Calculated properties

formula  space group  system  measured  method  remark  calculated band-gap energy [eV]
K3AcI6  R-3  -  -  r2SCAN+rVV10  -  4.60
orthorhombic Li5Pt2  Ibam  -  -  r2SCAN+rVV10  -  0.00
cubic Fr2NaYF6  Fm-3m  -  -  hybrid DFT (HSE06)  -  8.48
TlCa2SbTe4  C2/c  -  -  hybrid DFT (HSE06)  -  1.50
MgGa2Br8  P-1  -  -  hybrid DFT (HSE06)  -  4.35
NaPbF3  P63  -  -  DFT (r2SCAN)  -  4.91
tetragonal KAlSiTe4  P4/nbm  -  -  DD-r2SCANH with spin-orbit coupling  -  1.99
trigonal Pr6O8Se  P-31m  -  -  hybrid DFT (HSE06)  4f levels left out  4.20
HgPdF6  R-3  -  -  G0W0 with spin-orbit coupling  -  4.18
rhombohedral KYTe2  R-3m  -  -  r2SCAN+rVV10  -  1.60
orthorhombic Bi(CO3)F  Amm2  -  -  hybrid DFT (HSE06)  -  5.57
orthorhombic Ba2Sc2O5  Pbam  -  -  hybrid DFT (HSE06)  -  4.17
rhombohedral RbCl3  R-3m  -  -  hybrid DFT (HSE06)  -  3.77
orthorhombic La2WO6  Ccce  -  -  hybrid DFT (HSE06)  -  4.58
rhombohedral RhTe6Cl3  R-3c  -  -  G0W0 with spin-orbit coupling  -  1.53
rhombohedral K2Pd3O4  R-3m  -  -  DFT (r2SCAN)  -  1.35
orthorhombic Ag2Bi2SeS3  Imm2  -  -  hybrid DFT (HSE06)  -  0.78
monoclinic tin(II) oxide  P2_1/c  -  SnO (P4/nmm): band gap = 0.7 eV (indirect, optical absorption)  hybrid DFT (HSE06)  -  2.10
orthorhombic MgCdSi2As4  P222_1  -  -  HSE06 with spin-orbit coupling  -  1.70
CaPtSi  I41md  -  -  DFT (PBEsol)  -  0.00
Hg5Sn2F12  P-1  -  -  hybrid DFT (HSE06)  -  2.64
orthorhombic BPSe4  I222  -  -  hybrid DFT (HSE06)  -  1.59
hexagonal Cs3AgO  P6_3/mmc  -  -  hybrid DFT (HSE06)  -  2.15
triclinic Cd3SnSe5  P1  start: r²SCAN  -  GW (G0W0 from r2SCAN)  -  1.77
MoO3  Pmc21  -  MoO3 (α, orthorhombic): band gap = 3.0 eV (bulk, approximate value)  DFT (r2SCAN)  -  2.21
Na3AuTe2  Ibam  -  -  G0W0 with spin-orbit coupling  -  3.47
K3RhH4F10  P1  -  -  hybrid DFT (HSE06)  -  4.68
HgPdCl6  R-3  -  -  hybrid DFT (HSE06)  -  1.93
hexagonal RbKTe2  P-62m  -  -  hybrid DFT (HSE06)  -  1.15
tetragonal RbNaBaH4  I4mm  -  -  hybrid DFT (HSE06)  -  4.28
In2TiOF4  Pnma  -  -  hybrid DFT (HSE06)  -  2.40
In3TaTe4  I-43m  -  -  hybrid DFT (HSE06)  -  1.48